According to r2SCAN, orthorhombic PZT 20/80 (Cmm2) has a calculated density of 7.73 g cm⁻³, an energy relative to the most stable decomposition products of 10 meV/atom and an atomization energy per atom of 5.82 eV per atom. At the HSE06 level, Ag2BeSiTe4 (I-4) shows a computed E$_{gap}$ of 1.8 eV. According to PBEsol, Ta2Te2Se (P21/m) has an ω$_{ln}$ including spin–orbit interaction of 9.4 meV, a London penetration depth λ$_{L}$ in the clean limit, including SOC of 126 nm, a superconducting coherence length in the clean limit, including spin-orbit coupling of 490 nm and a λ⟨ω²⟩ with SOC of 78 meV². According to r2SCAN+rVV10, monoclinic CuMg$_{2}$InSe$_{4}$ (Cm) has a r2SCAN phonon thermal conductivity in the a direction at 300 K from Boltzmann transport theory of 4.03 W/m-K, a b-axis lattice thermal conductivity at 300 K from the Boltzmann transport equation with r2SCAN of 4.60 W/m-K, a c-axis lattice thermal conductivity at 300 K from the Boltzmann transport equation with r2SCAN of 3.55 W/m-K, a Λ$_{50}$ at 300 K (phonon BTE, r2SCAN) of 61.3 nm, a direction-averaged phonon thermal conductivity of the isotopically pure crystal at 300 K from the Boltzmann transport equation with r2SCAN of 4.11 W/m-K and a 4ph share of heat-carrying phonon scattering at T = 300 K in vdW-corrected r2SCAN of 16.6 %. At the AMSET without the carriers' screening of phonons (r2SCAN's bands fitted to HSE06's, with spin-orbit coupling) level, hexagonal indium monotelluride (P6$_{3}$/mmc) shows an AMSET hole drift mobility at T = 300 K of 207 cm² V⁻¹ s⁻¹, a maximum p-type power factor at 300 K from AMSET of 6.2 μW/(cm K²), a Seebeck coefficient calculated with AMSET at 300 K and a hole concentration of 10¹⁹ cm⁻³ of 186 uV/K, a peak p-type ZT at 300 K with an assumed lattice thermal conductivity of 0.17, a μ$_{h}$ (AMSET, 300 K, second-best axis) of 63 cm² V⁻¹ s⁻¹ and a hole POP scattering rate at 300 K (undoped crystal) of 33.7 per ps. As measured, InTe (I4/mcm) has a hole mobility of 150 cm²/(V s). At the r2SCAN level, ZnAl2 (P-3m1) shows a modulus of rigidity of 30 GPa and a Young's modulus of 81 GPa. According to r2SCAN, MgGa2SiN4 (I-42m) has a maximum directional lattice thermal conductivity at 300 K from the Boltzmann transport equation with r2SCAN of 88.95 W/m-K. According to r2SCAN, orthorhombic YNi$_{2}$Ga$_{5}$ (Immm) has a modulus of rigidity of 53 GPa and a Young's modulus of 137 GPa. According to G0W0@r2SCAN, rhombohedral Ca$_{2}$Rh$_{3}$Ge (R-3m) has an inelastic lifetime τ of 2 eV electrons in the G0W0 approximation of 6.2 fs, a G0W0 electron inelastic scattering length at 2 eV of 3.5 nm, a G0W0 electron inelastic scattering length at 5 eV of 0.8 nm, a hot-hole lifetime at 2 eV (G0W0) of 3.2 fs and an inelastic mean free path (IMFP) of 2 eV holes from G₀W₀ of 0.8 nm. At the HSE06 level, tetragonal Hg$_{3}$BeSe$_{4}$ (I-42m) shows a computed E$_{gap}$ of 0.8 eV. According to r2SCAN+rVV10, tetragonal Ca$_{5}$Au$_{3}$ (I4/mcm) has a modulus of rigidity of 17 GPa and a Young's modulus of 44 GPa. According to r2SCAN+rVV10, orthorhombic La$_{3}$GaO$_{6}$ (Cmc2$_{1}$) has a d$_{h}$ of 1.5 pC/N, a minimum principal piezoelectric strain coefficient for a field along the polar axis of -0.5 pC/N, a maximum shear-mode piezoelectric charge coefficient of 5.3 pC/N and a highest piezoelectric coupling k² for thickness-shear vibration of 0.7 %. At the PBEsol level, cubic yttrium hexaboride (Pm-3m) shows a calculated density of 3.77 g cm⁻³, an energy relative to the most stable decomposition products of 54 meV/atom and a DOS at E$_{F}$ of 0.12 per eV per atom. In the lab, it shows a density of 3.72 g/cm³ (cubic, theoretical density). At the PBEsol level, Fe3Co4Ga (R-3m) shows an intrinsic (phonon-limited) resistivity along the easy transport direction at 300 K of 3.78 micro-ohm cm, a mean spin polarisation of the phonon-limited current of 96 %, an unsigned mean current spin polarisation with phonon scattering alone of 96 % and a maximum spin polarization of the phonon-limited current over all directions of 98 %. At the HSE06 level, Mg3TeO6 (R-3) (temperature: 300) shows a largest eigenvalue of the κ$_{l}$ tensor at 300 K (HSE06 + BTE) of 7.57 W/m-K, a Tr(κ$_{L}$)/3 of the isotope-pure crystal at 300 K from the phonon Boltzmann equation with HSE06 of 7.63 W/m-K, a 4-phonon scattering normalised by total scattering for heat-transporting modes at 300 K (phonon Boltzmann equation, HSE06 hybrid DFT) of 5.8 %, a thermal-conductivity-weighted median phonon mean free path at 300 K from HSE06 BTE calculations of 36.9 nm, a κ$_{lat}$ (a axis, 300 K, HSE06 BTE) of 7.54 W/m-K and a HSE06-BTE κ$_{l}$ ∥ b at 300 K of 7.54 W/m-K. At the r2SCAN level, rhombohedral calcium metagermanate (R-3) shows a calculated density of 4.61 g cm⁻³, an energy relative to the most stable decomposition products of 83 meV/atom and an atomization energy per atom of 5.35 eV per atom. Experimentally, CaGeO3 (perovskite, Pnma) has a density of 5.17 g/cm³.